{"compound": "In-Ga-Zn oxide (amorphous, 2:1:1 metal atomic ratio)", "system": "O vacancy (charge +1; the missing O was bonded to 3 In and 1 Zn; nearest metals In at 1.9 Å, Zn at 2.2 Å, In at 2.3 Å, In at 2.4 Å and Ga at 3.3 Å)", "method": "HSE06 on r2SCAN geometries", "remark": "not checked against measurements; a learned potential made the glass; this form is never the stable one in HSE06", "second-moment width √M_2 of the full In, Ga and H ESR hyperfine envelope [mT]": 312.5, "rms width of the whole ESR spectrum from In, Ga and H hyperfine coupling with the dominant nucleus omitted [mT]": 59.1, "spin participation ratio (as a fraction of a cell of about 170 atoms)": 0.043}
{"compound": "one CO molecule on free-standing monolayer h-BN with a six-atom hole (one ring) whose 6 rim atoms each carry one H", "system": "at the transition state for passing through", "method": "r2SCAN+rVV10", "remark": "within the noise", "ν‡ along the reaction coordinate (sheet held fixed) [1/cm]": 83}
{"compound": "bare Cu(111)", "system": "reaction HfCl4 → HfCl3* + Cl* at a full inhibitor layer of butylamine (bound by BuNH2 → C4H10N* + ½ H2; 6.1 per nm²), 1.48 nm² cell", "method": "rev-vdW-DF2//r2SCAN+rVV10", "remark": "not checked against measurements; a product has no bond to the surface, and might desorb; includes a rearrangement of the surface; the inhibitors move aside, over an unknown barrier", "ΔE_rxn (separated reactants → adsorbed products) [eV]": -0.91}
{"compound": "amorphous Si46N32C26H28 (SiCN:H, [H] = 21 at.%)", "system": "reaction Si-H + NH3 → Si-NH2 + H2 of one molecule with one Si-H bond, at one 1.49 Å bond picked for a low product, with the attacked Si bonded to 1 H, 2 N and 1 C, and the leaving H to 1 Si", "method": "transition-state theory on r2SCAN+rVV10", "remark": "not checked against measurements; the glass is a bond-switching model; this glass's gap and easiest reactions may be those of defects; may be several orders of magnitude too high; no tunnelling or back reaction", "log₁₀ of the elementary-step rate constant in s⁻¹ once the molecule has reached the bond, at 25 °C": -8.8, "base-10 logarithm of the per-bond reaction rate in s⁻¹ under equilibrium with the gas phase (p = 1 bar, T = 25 °C)": -9.7}
{"compound": "In-Ga-Zn oxide (amorphous, 2:2:1 metal atomic ratio)", "system": "O atom (bonded to 2 In and 1 Ga; 3.24 Å from the defect) at interstitial H (charge -1; as H on metal; nearest metals In at 1.8 Å, Ga at 1.9 Å, Zn at 3.3 Å, In at 3.4 Å and In at 3.4 Å)", "method": "r2SCAN meta-GGA", "remark": "such values missed their lab check; a learned potential made the glass; usually not the lowest form at this charge; includes a lasting rearrangement of the glass", "electric quadrupole coupling constant C_Q of the O-17 nucleus [MHz]": 2.85, "EFG asymmetry parameter η": 0.65}
{"compound": "HfO2 in the monoclinic P21/c phase with cation-site fractions of 6.25% Gd and 3.12% Ti and a compensating O-site vacancy fraction of 1.56%", "system": "0 GPa, Hf29Gd2TiO63 quasirandom supercell, single configuration", "method": "r2SCAN+rVV10", "remark": "not checked against measurements", "smallest pseudocubic lattice constant [Å]": 5.123, "intermediate edge length of the pseudocubic cell [Å]": 5.193, "longest pseudocubic axis [Å]": 5.272}
{"compound": "bare W(110)", "system": "reaction HfCp(NMe2)3 → Hf(C5H5)(NMe2)2* + NMe2* (HfCp(NMe2)3 = (cyclopentadienyl)tris(dimethylamido)hafnium) at a full inhibitor layer of butylphosphonic acid (bound by BuPO3H2 → PC4H10O3* + ½ H2; 5.4 per nm²), less one molecule per cell,, 1.48 nm² cell, gas at 10 Pa", "method": "transition-state theory on optB88-vdW//r2SCAN+rVV10", "remark": "not checked against measurements; a surface atom is drawn up, over an unknown barrier; from a constrained structure, not a true saddle; the inhibitors move aside, over an unknown barrier; the reference layer relaxed to a lower form; with estimated vibrations", "decadic logarithm of the rate coefficient in s⁻¹ for reaction out of the adsorbed state at 250 °C": -81.0}
{"compound": "the gas-phase silylation TiCpCl3 + SiH4 → Ti(SiH3)Cl3 + CpH", "method": "PW6B95-D3(BJ)//ωB97X-D3(BJ)", "remark": "not checked against measurements", "enthalpy change from reactants to products at 298 K [kJ/mol]": 192.6}
{"compound": "4H-silicon carbide", "system": "Ca on the Si site (Ca_Si), lowest formation energy configuration for each q", "method": "HSE06 hybrid DFT", "remark": "not checked against measurements", "V_rel (q = -2, E_F = VBM) [Å³]": 15.0, "trace of the relaxation volume tensor for q = -2, E_F at the CBM [Å³]": 14.3, "linear strain dependence of the formation energy under in-plane biaxial tension on (001), defect charge -2, Fermi level pinned at the valence band edge [meV/%]": -382, "dE^f/dε under [100] uniaxial tension, charge state -2, E_F = E_V [meV/%]": -151}
{"compound": "In–N bond cleavage in InCl2(H2O)-NH2 (a cluster model of InN) by HBr in aqueous solution", "system": "via initial addition of the incoming ligand to the metal, 1 M etchant as a preformed complex, 3 added explicit waters", "method": "ωB97M-V/C-PCM//B3LYP-D4", "remark": "this method missed its lab check; the metal has fewer neighbors than in many solids, so may react far more easily than its film; the metal may hold too few waters; ωB97M-V's barriers on metals are below measured ones", "ΔG‡(25 °C, largest rise from reactants or any earlier minimum) [kJ/mol]": 53.0, "log10(k_Eyring/s⁻¹) per bond at 25 °C with 1 mol/L pre-associated etchant": 3.5}
{"compound": "β-Si3N4(0001) with 6.0 OH and 6.0 NH per nm², carrying the product of O-H* + Ru(tmm)(CO)3 → O-Ru(CO)3(tmm·H)*", "system": "reaction Ru(CO)3(tmm·H)* + H2 → RuH(CO)3* + tmm·H2, A = 1.50 nm², P = 10 Pa", "method": "transition-state theory on rev-vdW-DF2//r2SCAN+rVV10", "remark": "not checked against measurements; the slab has a lower form; with estimated vibrations", "decadic logarithm of the rate coefficient in s⁻¹ for reaction out of the adsorbed state at 250 °C": -0.8}
{"compound": "gas-phase reaction Hf(CH3O)(MeCp)2(CH3) + Si(NH2)4 → Hf(NHSi(NH2)3)(CH3O)(MeCp)(CH3) + MeCpH", "system": "second reactant: a molecular model of an amino group; surface modeled: silicon nitride; MeCpH: 1-methylcyclopentadiene", "method": "ωB97M-V//ωB97X-D3(BJ)", "remark": "not checked against measurements; the new group bends back onto the metal, which a surface may not allow", "enthalpy change from reactants to products at 298 K [kJ/mol]": 35.4, "reaction Gibbs energy Δ_rG at 100 °C and 1 bar [kJ/mol]": 29.3, "reaction Gibbs energy Δ_rG at 200 °C and 1 bar [kJ/mol]": 28.3, "reaction Gibbs energy Δ_rG at 300 °C and 1 bar [kJ/mol]": 27.5, "reaction Gibbs energy Δ_rG at 400 °C and 1 bar [kJ/mol]": 26.9}